crystal & case & method & remark & result \\
\hline
amorphous Si3N4 with 4.3 NH2 and 4.3 NH per nm² & bis(ethylcyclopentadienyl)ruthenium adsorbed on a full inhibitor layer of 2,2,6,6-tetramethyl-3,5-heptanedione (enol) (bound by Hthd + NH2* → C11H19O2* + NH3; 1.7 per nm²), less one molecule per cell,, 1.16 nm² cell & r²SCAN+rVV10 & crowded by its periodic images; one patch of a glass that a learned potential made; the reference layer relaxed to a lower form; the slab has a lower form & closest H···H contact between the adsorbed molecule and the surface 2.12 angstrom; Ru height of the precursor above the pristine layer's top heavy atom -0.6 angstrom; net Bader charge of the adsorbed molecule 0.00 e \\
amorphous Al$_{2}$O$_{3}$ with 7.2 OH per 100 Å² of surface & H2 adsorbed on a full inhibitor layer of (dimethylamino)trimethylsilane (bound by SiMe3(NMe2) + H* → SiC3H9* + C2H7N; 2.7 per nm²), cell footprint 1.11 nm² & r²SCAN+rVV10 & one patch of a glass that a learned potential made; the slab has a lower form & closest H···H contact between the adsorbed molecule and the surface 2.19 angstrom; net Bader charge of the adsorbed molecule 0.00 e \\
methylated amorphous SiO$_{2}$ with 2.8 Si-CH$_{3}$/nm² and 1.4 OH/nm² (model of SiOCH) & dimethylbis(methylcyclopentadienyl)hafnium adsorbed, cell footprint 1.45 nm² & r²SCAN+rVV10 & one patch of a glass that a learned potential made; the slab may have a lower form & closest H···H contact between the adsorbed molecule and the surface 1.83 angstrom; net Bader charge of the adsorbed molecule 0.03 e \\
AlN(0001), with NH2 on three in four of the top Al atoms and NH3 on the rest & bis(tert-butylimido)bis(dimethylamido)molybdenum adsorbed, 1.00 nm² cell & r²SCAN+rVV10 & crowded by its periodic images; the polar slab has an unscreened field & closest H···H contact between the adsorbed molecule and the surface 2.16 angstrom; net Bader charge of the adsorbed molecule -0.01 e \\
4H-SiC(0001) with 1 ML of H (one atop each surface Si) & bis(ethylcyclopentadienyl)ruthenium adsorbed, cell footprint 0.98 nm² & r²SCAN+rVV10 & crowded by its periodic images; on the hexagonally stacked one of this polytype's two terraces & closest H···H contact between the adsorbed molecule and the surface 2.26 angstrom; net Bader charge of the adsorbed molecule -0.02 e \\
clean Mo(110) & H2 adsorbed on a full inhibitor layer of benzenethiol (bound by PhSH → C6H5* + S* + ½ H2; 2.0 per nm²), cell footprint 1.54 nm² & r²SCAN+rVV10 & - & closest H···H contact between the adsorbed molecule and the surface 2.39 angstrom; net Bader charge of the adsorbed molecule -0.01 e \\